Calculated properties

DFT (LDA) gives Cd₂AsBr (space group P3m1) a density of states within about 0.4 eV of the Fermi level of 0.322 states/eV per atom. r²SCAN+rVV10 gives Nb₃TiO₈ (space group Immm) (-3% equibiaxial strain in (001), other strain components zero) a density of states within about 0.4 eV of the Fermi level of 0.280 states/eV per atom. DFT (r2SCAN) predicts that ordered NiGe₀.₁₂₅Si₀.₈₇₅ (space group Pm) (ε_[100] = +3%, uniaxial) has a density of states within about 0.4 eV of the Fermi level of 0.279 states/eV per atom and a uniaxial stress, positive in tension of 2.962 GPa. DFT (LDA) predicts that Ni₁₁Ge₂Se₄ (space group P4mm) (+1.2% (001) biaxial strain) has a density of states within about 0.4 eV of the Fermi level of 0.724 states/eV per atom. DFT-PBEsol gives Co₆MgGe₆ (space group P6/mmm) (+1.5% (0001) biaxial strain) a density of states within about 0.4 eV of the Fermi level of 0.564 states/eV per atom, an energy relative to the unstrained cell of 6.035 meV/atom and a mean in-plane stress, positive in tension of 5.120 GPa. GFN1-xTB (tight binding) predicts that WNb2SnS8 (space group C2/m) has a density of states within about 0.4 eV of the Fermi level of 0.630 states/eV per atom, a shear modulus (Hill average) of 24.93 GPa and a Young's modulus (Hill average) of 63.26 GPa. optB88-vdW gives Al₂NbTi (space group Amm2) a density of states within about 0.4 eV of the Fermi level of 0.671 states/eV per atom. DFT (LDA) gives NiCo₃Si₈ (space group C2/m) ([100] axis strained by +2%, remaining dimensions unchanged) a density of states within about 0.4 eV of the Fermi level of 0.298 states/eV per atom. DFT (r2SCAN) predicts that MnS₂ (space group Fd3̄m) has a density of states within about 0.4 eV of the Fermi level of 0.127 states/eV per atom, a spin polarisation near the Fermi level of 34.18 % and a largest spin moment on one atom of 3.023 μB. In experiments on MnS2 (pyrite, Pa-3), the ordered moment is 5 μB (for Mn). DFT (LDA) predicts that Zr₂Hf₂Se₅Te₃ (space group Pm) has a density of states within about 0.4 eV of the Fermi level of 0.242 states/eV per atom. DFT (r2SCAN) predicts that Ni₇Hf₄Ge₆ (space group Im3̄m) ([001] axis strained by +1.6%, remaining dimensions unchanged) has a density of states within about 0.4 eV of the Fermi level of 0.727 states/eV per atom, an energy relative to the unstrained cell of 2.610 meV/atom and a uniaxial stress, positive in tension of 3.821 GPa. DFT-PBE gives VNbN₂ (space group P6̄) (-3% (0001) biaxial strain) a density of states within about 0.4 eV of the Fermi level of 0.144 states/eV per atom. DFT (LDA) predicts that Ga₂NiTe₄ (space group P4̄2m) has a density of states within about 0.4 eV of the Fermi level of 0.696 states/eV per atom. WC gives ZrWGe2 (space group Pmmn) a density of states within about 0.4 eV of the Fermi level of 0.519 states/eV per atom. WC predicts that TaSiC₂ (space group P3m1) has a density of states within about 0.4 eV of the Fermi level of 0.299 states/eV per atom. DFT (LDA) predicts that Re₂BiCsO₈ (space group P3̄m1) (-3% (0001) biaxial strain) has a density of states within about 0.4 eV of the Fermi level of 0.401 states/eV per atom. revPBE gives NiAs (space group Cmc21) (remark: doubtful) a density of states within about 0.4 eV of the Fermi level of 0.635 states/eV per atom and an energy relative to the P63/mmc structure of -2.14 meV/atom. DFT (LDA) predicts that VZrHf₂Te₈ (space group P3̄m1) has a density of states within about 0.4 eV of the Fermi level of 0.487 states/eV per atom, a spin polarisation near the Fermi level of 28.65 % and a largest spin moment on one atom of 1.263 μB. DFT (LDA) gives Nb₄CN₃ (space group Amm2) (P6̄m2-type ordering) a density of states within about 0.4 eV of the Fermi level of 0.340 states/eV per atom and an energy relative to the Cmm2 order of -0.992 meV/atom. DFT (LDA) predicts that TiTaAl2 (space group C2/m) has a density of states within about 0.4 eV of the Fermi level of 0.621 states/eV per atom, a shear modulus (Hill average) of 73.36 GPa, a Young's modulus (Hill average) of 189.1 GPa, a Poisson's ratio (Hill average) of 0.289, a longitudinal speed of sound in a polycrystal of 5.729 km/s and a transverse speed of sound in a polycrystal of 3.121 km/s. DFT (LDA) predicts that PdSi (space group Pmmn) has a density of states within about 0.4 eV of the Fermi level of 0.218 states/eV per atom. DFT-PBE predicts that ZrTiAs2 (space group P-6m2) (P-6m2 order with 27% unlike pairs) has a density of states within about 0.4 eV of the Fermi level of 0.424 states/eV per atom. DFT-PBEsol gives CoNi4Si10 (space group Immm) (-3% biaxial strain in the (100) plane, other dimensions held) a density of states within about 0.4 eV of the Fermi level of 0.188 states/eV per atom, an energy relative to the unstrained cell of 29.48 meV/atom and a mean in-plane stress, positive in tension of -13.35 GPa. DFT-PBE gives TaHfC₂ (space group C2/m) (P4/mmm-type ordering) a density of states within about 0.4 eV of the Fermi level of 0.270 states/eV per atom and an energy relative to the Cm order of 13.76 meV/atom. DFT-PBEsol predicts that Al₇CuMo₂Ta (space group Cm) has a density of states within about 0.4 eV of the Fermi level of 0.412 states/eV per atom. DFT-PBE gives ordered W₀.₅Mo₀.₅Zn₆ (space group R3̄m) (-4.5% equibiaxial strain in (0001), other strain components zero) (remark: doubtful) a density of states within about 0.4 eV of the Fermi level of 0.360 states/eV per atom and a spin polarisation near the Fermi level of -9.68 %. DFT (r2SCAN) predicts that Sn₃Si₃C₂Ge₄ (space group Pmm2) has a density of states within about 0.4 eV of the Fermi level of 0.111 states/eV per atom. DFT-PBE predicts that Mn₄CaO₈ (space group R3̄m) (+1% equibiaxial strain in (0001), other strain components zero) has a density of states within about 0.4 eV of the Fermi level of 0.367 states/eV per atom, a spin polarisation near the Fermi level of -97.54 % and a largest spin moment on one atom of 2.490 μB. DFT (LDA) predicts that TaAsO (space group P2₁/c) has a density of states within about 0.4 eV of the Fermi level of 0.415 states/eV per atom. PW91 predicts that ordered Ta₀.₇₅Nb₀.₂₅O₂ (space group P2/m) has a density of states within about 0.4 eV of the Fermi level of 0.424 states/eV per atom. vdW-DF2 predicts that SbB₇N₈ (space group P6̄m2) has a density of states within about 0.4 eV of the Fermi level of 0.105 states/eV per atom. DFT-PBEsol predicts that WMo6C7 (space group P-6m2) has a density of states within about 0.4 eV of the Fermi level of 0.216 states/eV per atom.